DFT results

(100) Au1 Cu1 Ni2 surface (I$\bar{4}$m2, tetragonal), 7.3 Å film by PBEsol => N(E) within ~0.2 eV of E$_{F}$ 1.302 states/eV per atom, degree of spin polarisation around E$_{F}$ -67.97 %, largest single-site spin moment (m$_{max}$) 0.588 μ_B
(11$\bar{2}$0) Hf1 N1 Zr1 surface (P3m1, trigonal), 14.5 Å film by BLYP => N(E) within ~0.2 eV of E$_{F}$ 0.817 states/eV per atom
Mn2AuN (R-3m), (11-20) surface, 8.6 Å film by HSE06 => N(E) within ~0.2 eV of E$_{F}$ 0.327 states/eV per atom, degree of spin polarisation around E$_{F}$ -14.59 %, largest single-site spin moment (m$_{max}$) 3.569 μ_B
(0001) Ni3 Ta1 surface (R$\bar{3}$m, rhombohedral), 19.2 Å film by rVV10 => N(E) within ~0.2 eV of E$_{F}$ 0.429 states/eV per atom
chromium aluminum carbide (R3m, rhombohedral) by PBEsol => N(E) within ~0.2 eV of E$_{F}$ 0.844 states/eV per atom, mean Fermi velocity ⟨v$_{F}$⟩ 2.520 10⁵ m/s
(11$\bar{2}$0) Cr1 Mo2 N4 W1 surface (P$\bar{6}$m2, hexagonal), 7.0 Å film by LDA => N(E) within ~0.2 eV of E$_{F}$ 0.542 states/eV per atom
half-Heusler HoNiBi by PBEsol+SOC => N(E) within ~0.2 eV of E$_{F}$ 1.316 states/eV per atom, largest single-site spin moment (m$_{max}$) 3.525 μ_B, maximum on-site orbital magnetic moment (absolute value) 3.794 μ_B
Ga1 Pd1 Sc1 (P$\bar{6}$2m, hexagonal) by PBEsol => N(E) within ~0.2 eV of E$_{F}$ 0.676 states/eV per atom
(001) Mo6 Nb1 Ta5 surface (Immm, orthorhombic), 20.3 Å film by LDA => N(E) within ~0.2 eV of E$_{F}$ 0.739 states/eV per atom
manganese(II) nitride, thin (101)-oriented layer, about 11 Å thick by r2SCAN (remark: not the ground state) => N(E) within ~0.2 eV of E$_{F}$ 0.389 states/eV per atom, degree of spin polarisation around E$_{F}$ -23.24 %, largest single-site spin moment (m$_{max}$) 3.709 μ_B
ZrAgAl (Cmcm), (100) surface, 9.3 Å film by LDA => N(E) within ~0.2 eV of E$_{F}$ 0.564 states/eV per atom
Ge2 Ni7 Si1 (I4/mmm, tetragonal) by N12 => N(E) within ~0.2 eV of E$_{F}$ 0.435 states/eV per atom